Calculated properties

wurtzite GaN with 50% In on the cation sublattice, single-domain, fully relaxed Ga24In24N48 supercell, one special quasi-random structure by r2SCAN (remark: not checked against measurements) -> e33 1.01 C/m2, e31 -0.50 C/m2, e15 -0.35 C/m2, effective thin-film piezoelectric coefficient e31,f -0.83 C/m2
wurtzite AlN alloyed with Li and Ta at 12.5% and 12.5% of the cation sites, respectively, single-domain, fully relaxed Al36Li6Ta6N48 supercell, one special quasi-random structure by r2SCAN+rVV10 (remark: not checked against measurements; the gap is narrow, which makes responses unsure) -> e33 1.97 C/m2, e31 -0.70 C/m2, e15 -0.22 C/m2, effective thin-film piezoelectric coefficient e31,f -1.78 C/m2
wurtzite AlN alloyed with Zn and Zr at 25% and 25% of the cation sites, respectively, single-domain, fully relaxed Al24Zn12Zr12N48 supercell, one special quasi-random structure by r2SCAN (remark: not checked against measurements) -> e33 2.66 C/m2, e31 -0.55 C/m2, e15 -0.28 C/m2, effective thin-film piezoelectric coefficient e31,f -2.13 C/m2
polar o-HfO2 co-doped on the cation sublattice with Y (6.25%) and Nb (6.25%), σ = 0, Hf28Y2Nb2O64 SQS (one configuration), monodomain, direction 1 = longest axis, direction 3 = +P defined from the fluorite structure by r2SCAN (remark: not checked against measurements) -> e33 -1.34 C/m2, e31 -2.04 C/m2, e32 -1.55 C/m2, e15 -0.31 C/m2, e24 0.69 C/m2
wurtzite GaN alloyed with Mg and Ti at 8.33% and 8.33% of the cation sites, respectively, (0001)-oriented film at +2% biaxial strain, single Ga40Mg4Ti4N48 special quasirandom structure, monodomain by PBEsol (remark: not checked against measurements) -> e33 1.33 C/m2, e31 -0.24 C/m2, e15 -0.15 C/m2, effective thin-film piezoelectric coefficient e31,f -0.67 C/m2
wurtzite Al0.75Sc0.25N with 16.7% Ga on the cation sublattice, (0001)-oriented film at +3% biaxial strain, single Al28Sc12Ga8N48 special quasirandom structure, monodomain by r2SCAN+rVV10 (remark: not checked against measurements) -> e33 2.89 C/m2, e31 -0.55 C/m2, e15 -0.10 C/m2, effective thin-film piezoelectric coefficient e31,f -2.33 C/m2
wurtzite GaN with 4.17% Er on the cation sublattice, single-domain, fully relaxed Ga46Er2N48 supercell, one special quasi-random structure by r2SCAN+rVV10 (remark: not checked against measurements) -> e33 0.89 C/m2, e31 -0.46 C/m2, e15 -0.32 C/m2, effective thin-film piezoelectric coefficient e31,f -0.71 C/m2
wurtzite Al0.75Sc0.25N with 8.33% B on the cation sublattice, (0001)-oriented film at -1% biaxial strain, single Al32Sc12B4N48 special quasirandom structure, monodomain by PBEsol (remark: not checked against measurements) -> e33 2.08 C/m2, e31 -0.61 C/m2, e15 -0.34 C/m2, effective thin-film piezoelectric coefficient e31,f -1.64 C/m2
polar orthorhombic (Pca21) HfO2 with uncompensated vacancies on 1.56% of the O sites, (111) film at +2% biaxial strain, Hf32O63 cell, single domain, axis 1 the long one and 3 along the polarization as counted from fluorite by r2SCAN+rVV10 (remark: not checked against measurements) -> e33 -1.51 C/m2, e31 -2.28 C/m2, e32 -1.61 C/m2, e15 -0.40 C/m2, e24 0.63 C/m2
wurtzite Al0.67Sc0.33N with Zn on 8.33% of the cation sites and Si on 8.33% of the cation sites, stress-free, one quasi-random Al24Sc16Si4Zn4N48 cell, single domain by LDA (remark: not checked against measurements) -> e33 2.91 C/m2, e31 -0.79 C/m2, e15 -0.29 C/m2, effective thin-film piezoelectric coefficient e31,f -2.98 C/m2
polar orthorhombic (Pca21) HfO2 with Mg on 3.12% of the cation sites and compensating vacancies on 1.56% of the O sites, (111) layer strained biaxially by 0%, random alloy modelled by a single Hf31MgO63 SQS, no domain walls, long axis as 1 and polarization direction as 3, fluorite taken as the nonpolar reference by r2SCAN+rVV10 (remark: not checked against measurements) -> e33 -1.27 C/m2, e31 -1.46 C/m2, e32 -1.39 C/m2, e15 -0.23 C/m2, e24 0.61 C/m2
wurtzite GaN alloyed with Zn and W at 6.25% and 2.08% of the cation sites, respectively, single-domain, fully relaxed Ga44Zn3WN48 supercell, one special quasi-random structure by LDA (remark: not checked against measurements) -> e33 0.83 C/m2, e31 -0.48 C/m2, e15 -0.30 C/m2, effective thin-film piezoelectric coefficient e31,f -0.70 C/m2
wurtzite GaN with 8.33% Sc on the cation sublattice, (0001)-oriented film at +3% biaxial strain, single Ga44Sc4N48 special quasirandom structure, monodomain by LDA (remark: not checked against measurements) -> e33 1.56 C/m2, e31 -0.24 C/m2, e15 -0.16 C/m2, effective thin-film piezoelectric coefficient e31,f -0.76 C/m2
wurtzite GaN with Ca on 33.3% of the cation sites and Ta on 16.7% of the cation sites, stress-free, one quasi-random Ga24Ca16Ta8N48 cell, single domain by r2SCAN (remark: not checked against measurements; functionals disagree widely) -> e33 0.75 C/m2
polar orthorhombic (Pca21) Hf0.5Zr0.5O2 with Sc on 6.25% of the cation sites and compensating vacancies on 1.56% of the O sites, (111) layer strained biaxially by -2%, random alloy modelled by a single Hf15Zr15Sc2O63 SQS, no domain walls, long axis as 1 and polarization direction as 3, fluorite taken as the nonpolar reference by r2SCAN+rVV10 (remark: not checked against measurements) -> e33 -1.67 C/m2, e31 -0.85 C/m2, e32 -1.61 C/m2, e15 -0.10 C/m2, e24 0.72 C/m2
polar orthorhombic (Pca21) ZrO2 with Y on 6.25% of the cation sites and compensating vacancies on 1.56% of the O sites, (111) film at -2% biaxial strain, one quasi-random Zr30Y2O63 cell, single domain, axis 1 the long one and 3 along the polarization as counted from fluorite by PBEsol (remark: not checked against measurements) -> e33 -1.90 C/m2, e31 -0.65 C/m2, e32 -1.85 C/m2, e15 -0.07 C/m2, e24 0.84 C/m2